Simulation summary

Task: estimate the harmonic transition-state theory on rev-vdW-DF2 result for the reaction Al(N(CH3)2)2Cl* → Al(N(CH3)2)2* + Cl* on Al-terminated Ni2Al3(10-11) (remark: this method missed its lab check on barriers).
Answer: decadic logarithm of the forward rate coefficient in s⁻¹ at 200 °C 3.9, decadic logarithm of the forward rate coefficient in s⁻¹ at 300 °C 5.7, decadic logarithm of the forward rate coefficient in s⁻¹ at 400 °C 7.0, log10 of the reverse rate coefficient in s⁻¹ per surface site at 300 °C, for unit coverages of the reacting species 8.2 and log10 of the reaction probability per gas-surface collision at 300 °C 0.0

Task: estimate the r2SCAN+rVV10 result for a surface Ti atom (bonded to 8 Si, and to Cl of the adsorbate; 0.1 Å above the adsorbate-free surface's top heavy atom; one of 2 alike) beside reacted SiCl2 (split into Si (on Si and Ti) and 2 × Cl (on Ti)) on clean C54-TiSi2(001) (adsorbate coverage of 0.64 per nm²) (remark: the thin slab distorts; the surface is metastable, as it has a lower form; other products may be lower).
Answer: shortest Ti–Si bond length 2.65 Å, largest bond length d(Ti–Si) 2.82 Å and substrate–adsorbate bond distance d(Ti–Cl) 2.26 Å

Q: What does HSE06 give for a Si monovacancy next to an O monovacancy (V_Si–V_O) in zircon-type ZrSiO4 (charge -3, spin 1/2, about Cs symmetry, nucleus: O with 1 Si at 1.62 Å and 2 Zr at 2.15 to 2.25 Å, 2.15 Å from the atom with the most spin)?
A: The Fermi contact hyperfine coupling a_iso of ¹⁷O is -33.9 MHz, the ¹⁷O anisotropic hfi parameter (A∥ − a)/2 is -1.62 MHz, the quadrupolar coupling constant χ of oxygen-17 is -2.72 MHz, the asymmetry parameter of the electric-field-gradient (EFG) tensor is 0.86, the Voronoi spin population of the atom is 0.019 electrons and the site-projected net spin of s character (PAW sphere) is 0.004 electrons.

Task: estimate the HISS result for Sn replacing Y (Sn_Y) in bixbyite Y2O3 (yttrium site having 6 oxygen neighbours, mean distance 2.28 Å, excess of spin-up over spin-down worth 1 μB at charge 0 and 0 μB at charge -1) (remark: one charge is never the lowest (negative U); such values missed their lab check).
Answer: emission FWHM at 0 K for electron capture in charge state 0 0.57 eV

Task: estimate the ωB97X-D3(BJ) result for the transition state of the gas-phase protolysis MoCp2Cl2 + HI → MoCpCl2I + CpH (step 1 of the 2-step triplet mechanism).
Answer: abs(ν_imag) 1086 cm⁻¹, net Hirshfeld charge on the first reactant moiety 0.27 e and net spin population on the first reactant fragment 1.89

Task: estimate the r2SCAN molecular dynamics result for the recoil ejection of H from the surface of hydroxylated monoclinic HfO2(-111), with 2.3 terminal OH and 2.3 bridging OH per nm² (kick along the outward normal to the H atom, which has 1 H-O bond to the surface and is outermost, 1.31 nm² cell at 0 K, one trajectory after a recoil of 5.892 eV).
Answer: magnetization integrated over the atomic spheres of the H at 1.69 fs 0.00 μ_B, magnetization integrated over the atomic spheres of the H at 3.93 fs 0.00 μ_B, magnetization integrated over the atomic spheres of the H at 8.69 fs 0.33 μ_B, magnetization integrated over the atomic spheres of the H at 16.61 fs 0.38 μ_B and magnetization integrated over the atomic spheres of the H at 24.5 fs 0.38 μ_B

Task: estimate the DD-PBE0 on r2SCAN+rVV10 geometries result for halite-structure MgO with 2 Y at Mg sites plus 1 Mg vacancy, 16 formula units per cell (stress-free C2 structure, lowest-energy arrangement identified) (remark: not checked against measurements).
Answer: calculated band-gap energy 7.37 eV

Task: estimate the HSE06 result for F at an interstitial site next to vanadium replacing Si in 4H-SiC (No. 186) (4H polytype, charge -1, spin 1/2, on the hexagonal site of Si, about Cs symmetry, nucleus: F with 2 Si at 1.87 to 1.88 Å and 1 V at 1.89 Å, part of the defect, 1.89 Å from the atom with the most spin) (remark: a mean over unlike nuclei or directions; in a test radical the isotropic part was over 25% off the all-electron value).
Answer: isotropic ¹⁹F hyperfine coupling constant -6.44 MHz and anisotropic ¹⁹F hyperfine constant b (A∥ = a + 2b) 8.12 MHz

Q: What does r2SCAN+rVV10 give for a bilayer of GaSe-type Ga2SSe (Se-Ga-Ga-S from the bottom) on PtSe2 in AbC CaaC stacking (stacking written from the bottom layer up, anion sites capitalized, lattice mismatch fully accommodated by strain) (remark: not checked against measurements)?
A: The energy relative to AbC AbbA stacking is 67.60 meV per unit cell, the vertical distance between the nearest atomic planes of adjacent layers is 3.876 Å and the electrostatic potential of the top vacuum region relative to the bottom one is -148.9 mV.

Q: What does PBEsol (partly with r2SCAN force constants) + T-matrix and Boltzmann transport give for C replacing Be (C_Be) in bromellite (BeO) (q = -2, C relaxed into a vacancy–C_i-like complex, phonon–electron scattering omitted, n_def = 1 × 10^20 cm^-3) (remark: the same calculation in r2SCAN missed its lab check on dopants that give free carriers; the defect's scattering is probably a little low)?
A: The average defect scattering rate of 3 THz phonons from the force-constant difference alone is 5.3 ns⁻¹, the average defect scattering rate of 4 THz phonons from the force-constant difference alone is 26 ns⁻¹, the average defect scattering rate of 6 THz phonons from the force-constant difference alone is 250 ns⁻¹, the average defect scattering rate of 8 THz phonons from the force-constant difference alone is 210 ns⁻¹, the average defect scattering rate of 12 THz phonons from the force-constant difference alone is 200 ns⁻¹ and the average defect scattering rate of 16 THz phonons from the force-constant difference alone is 190 ns⁻¹.

Task: estimate the r2SCAN+rVV10 result for acetylacetone (enol) adsorbed on α-cristobalite SiO2(101) with 4.9 Si-H per nm² (associative (non-dissociative) adsorption at 0.61 nm⁻²) (remark: at best metastable, as a reacted form is lower in r2SCAN+rVV10).
Answer: deformation energy of the substrate 0.02 eV, adsorbate deformation energy 0.01 eV, interaction energy between the distorted adsorbate and distorted surface -0.46 eV and nonlocal dispersion contribution to the adsorption energy -0.30 eV

Q: What does r2SCAN+rVV10 give for a shorted capacitor of monoclinic (P21/c) Hf0.5Zr0.5O2 (001) between RuAl(110) electrodes (8 cation planes thick, ordered alloy, clamped to the polar phase's lattice, twofold axis a along the polar phase's long axis, CsCl-type RuAl strained to fit the film, abrupt single-domain model, planes counted from an interface, mean of both sides) (remark: not checked against measurements)?
A: The DOS at the Fermi level in cation layer 1 is 0.072 per eV per cation, the DOS at the Fermi level in cation layer 2 is 0.0032 per eV per cation, the DOS at the Fermi level in cation layer 3 is 0.00022 per eV per cation and the DOS at the Fermi level in cation layer 4 is 9.7e-06 per eV per cation.

Q: What does HSE06 ΔSCF on r2SCAN geometries give for an O atom (neighbours Zn at 1.94 Å (which has 4 O), Zn at 1.98 Å (4 O), Zn at 2.01 Å (4 O), Zn at 2.17 Å (5 O); 2.06 Å from the defect) at an O vacancy (charge +2; the missing O was bonded to 4 Zn; nearest metals Zn at 1.9 Å, Zn at 2.0 Å, Zn at 2.2 Å, Zn at 2.5 Å and Zn at 3.4 Å) in amorphous indium gallium zinc oxide with an atomic ratio of In:Ga:Zn = 1:1:4 (remark: not checked against measurements; a learned potential made the glass; includes a lasting rearrangement of the glass; without the cell's charged background, about 0.2 eV higher per unit of positive charge)?
A: The XPS chemical shift ΔEb of the O 1s level relative to its mean in the defect-free film is -0.03 eV.

Task: estimate the HSE06 ΔSCF on r2SCAN+rVV10 geometries result for a Zr atom (in C6H18N3Zr; bonded to 3 N, and to 2 N of the surface) of the adsorbed product of the step N-Zr(NEtMe)3* + NH3 → N-Zr(NH2)(NEtMe)2* + HNEtMe (earlier: Zr(NEtMe)4 binds at N-H and loses NEtMe as HNEtMe) on β-Si3N4(0001) with 6.0 NH2 and 6.0 NH per nm² (coverage 0.67 per nm²) (remark: its lab check passed, but had no case like this; its calibration, in a metal, may not carry over; the product may have lower forms; less sure for a transition metal in a compound).
Answer: BE(Zr 3d5/2) relative to E_vac of the surface prior to adsorption (single-line experimental calibration) 184.16 eV

Q: What does r2SCAN molecular dynamics give for one impact of a neutral 50 eV Kr atom on Cl-Si(100)(2×1) with one Si-Cl bond on each dimer atom (impinging normally, impact parameters 1.91 Å (Si, 1.2 Å below the top) and 0.14 Å (Si, 2.5 Å below the top), slab 0 K, depth below the host's uppermost atom, negative if above) (remark: one trajectory, not a mean)?
A: The projectile–nearest-atom separation at 1.2 fs is 3.80 Å, the projectile–nearest-atom separation at 7.3 fs is 3.35 Å, the projectile–nearest-atom separation at 13.3 fs is 2.98 Å, the projectile–nearest-atom separation at 19.4 fs is 2.73 Å, the projectile–nearest-atom separation at 25.6 fs is 2.64 Å and the projectile–nearest-atom separation at 31.8 fs is 2.74 Å.

Q: What does transition-state theory on PBE0-D3(BJ) on r2SCAN+rVV10 geometries give for one H2 molecule in amorphous In2O3 (remark: not checked against measurements; a learned potential made the glass; for the intact gas, which may also react with the glass; uncertain by an order of magnitude or more; a real film may be far more permeable; in some cells a lower path may be missing, or the barrier is only a lower bound for its path)?
A: The log10 of the permeation coefficient in mol/(m·s·Pa) (low-pressure limit, 25 °C, median of 5 cells) is -47.2, the log10 of the permeation coefficient in mol/(m·s·Pa) (low-pressure limit, 200 °C, median of 5 cells) is -34.7 and the log10 of the permeation coefficient in mol/(m·s·Pa) (low-pressure limit, 400 °C, median of 5 cells) is -28.4.